First-principles data

Formula; Space group; System; Method; Remark; Result
reaction IrCp(CO)2* + O* → Ir(CO)2* + cyclo[CH(O)CHCHCHCH]* on Ir(111) precovered with 5.0 O per nm²; -; simulation cell of 1.61 nm² in the surface plane; harmonic transition-state theory on r²SCAN+rVV10//rev-vdW-DF2; "the same calculation in rev-vdW-DF2 missed its lab check on clean surfaces' barriers; an adsorbate's ring lies on the surface, and has nearly left its metal; the barrier may be too low, as DFT didn't follow the whole path; DFT didn't follow the whole path; may be too fast, as any rise to the separated fragments isn't counted"; "log10 of the forward rate constant in s⁻¹ at 200 °C, per site at unit coverages -2.7; log10 of the forward rate constant in s⁻¹ at 300 °C, per site at unit coverages 0.2; log10 of the forward rate constant in s⁻¹ at 400 °C, per site at unit coverages 2.2"
gas-phase dissociation AsMe2(SiMe3)⁺ → AsMe(SiMe3)⁺ (rearranged) + CH3; -; -; ωB97M-V//ωB97X-D3(BJ); not checked against measurements; reaction energy for dissociation at 0 K 2.55 eV
In-Ga-Zn oxide (amorphous, 1:1:2 metal atomic ratio); -; "O atom (bonded to 1 Ga and 2 Zn; 3.14 Å from the defect) (the higher in coupling of 2 such) at an O vacancy (charge 0; the missing O was bonded to 1 Ga and 3 Zn; nearest metals Ga at 1.4 Å, Zn at 1.7 Å, Zn at 1.7 Å, Zn at 2.3 Å and Zn at 3.3 Å)"; HSE06 on r²SCAN geometries; "such values missed their lab check; a learned potential made the glass"; ¹⁷O C_Q 5.75 MHz
added Hf atom in a-W39Si23N38; -; geometry-optimized from the largest cavities, site average; DFT (r2SCAN); a learned potential made the glass; "net Bader charge on Hf at the saddle point of the lowest-barrier jump 2.13 e; Bader atomic volume of Hf at the saddle point of the lowest-barrier jump 12.4 Å3; magnetic moment of Hf at the saddle point of the lowest-barrier hop 0 μ_B; distance from Hf to its nearest atom at the easiest hop's saddle 2.04 Å"
bare Pt(111); -; reaction SiCl4 → SiCl3* + Cl* (dissociative adsorption), 1.07 nm² cell; transition-state theory on rev-vdW-DF2//r²SCAN+rVV10; "r2SCAN+rVV10 missed its lab check on barriers; its electronic state is in doubt"; "log10(rate/s⁻¹) per free site from the gas at 1 Torr, 300 °C 4.3; log10(rate/s⁻¹) per free site from the gas at 1 Torr, 400 °C 3.9"
hydroxylated wurtzite ZnO(10-10), with 3.0 terminal OH, 3.0 bridging OH and 3.0 H2O per nm²; -; etch step *Zn + *OH + HBr(g) → *Zn-Br + H2O(g) (HBr turning OH into H2O), periodic slab with a lateral area of 1.34 nm²; r²SCAN+rVV10; -; ZPE contribution to the overall reaction energy (reactants and products both separated) 0.06 eV
unfunctionalized (0001) face of hexagonal La2O3; -; "Si atom (in SiH3; bonded to 3 H, and to O of the surface) of reacted Si2H6 (split into SiH3 (on O) and SiH3 (on La)), surface coverage 0.83 nm⁻²"; r²SCAN+rVV10; other products may be lower; "minimum bond distance r_min(Si–H) 1.49 Å; largest bond length d(Si–H) 1.50 Å; adsorbate–surface Si–O bond length 1.64 Å; Δz above the uppermost heavy atom of the adsorbate-free surface 2.1 Å"
m-HfO2; -; Ba_Hf–Vac_O complex, O site surrounded by 3 Hf atoms averaging 2.08 Å away, m_tot(q = -2) = 0 μB, m_tot(q = -3) = 1 μB; DD-r²SCAN; -; "transition level ε(2-/3-) measured from the VBM 6.10 eV; transition level ε(2-/3-) measured down from the CBM 0.48 eV"
pristine palladium (111) substrate; -; C atom (bonded to H and 2 C, and to Pd of the surface) of intact adsorbed hexafluoroacetylacetone (enol), surface coverage 0.95 nm⁻²; r²SCAN ΔSCF on r²SCAN+rVV10 geometries; its lab check passed, but had no case like this; C 1s core-level binding energy relative to E_F (calibrated against one experimental peak) 284.28 eV
amorphous gallium zinc oxide with an atomic Ga:Zn ratio of 1:1; -; "O atom (bonded to 2 Ga and 1 Zn; 3.01 Å from the defect) at an O vacancy holding two H (charge +2; as one H on metal and a hydroxyl; the missing O was bonded to 2 Ga and 1 Zn; nearest metals Zn at 1.7 Å, Ga at 1.8 Å, Ga at 3.0 Å, Ga at 3.1 Å and Ga at 3.6 Å)"; LAK on r²SCAN geometries; "such values missed their lab check; a learned potential made the glass; includes a lasting rearrangement of the glass"; ¹⁷O C_Q 4.48 MHz
pseudomorphic Al0.25Ga0.75N on GaN(0001); -; "N atom (bonded to 3 Ga at 1.87 to 2.00 Å and 1 Al at 1.94 Å; 3.2 Å from the defect's centre; 1.0 Å into the Al0.25Ga0.75N from the interface at the Ga face (0001) of GaN) at an N vacancy (charge +3; 1.6 Å into the GaN from the interface at the Ga face (0001) of GaN) in a stack"; r²SCAN ΔSCF on HSE06 geometries; "atoms' shifts narrowly missed their lab check; one small model of the interface; the alloy is an ordered stand-in"; defect-induced shift in the N 1s binding energy of the same atom 1.32 eV
SiC; P63mc; Mo on Si's site at the C core of the Frank partial of vacancy type, 4H polytype, Burgers vector 1/4[0001], line along ⟨11-20⟩, fault plane (0001), lowest core structure found, one defect per 12.3 Å of line; dielectric-dependent r²SCAN hybrid on r²SCAN geometries; the same calculation in r2SCAN missed its lab check in Si; dislocation binding energy of the defect with charge 0, positive if attractive 2.34 eV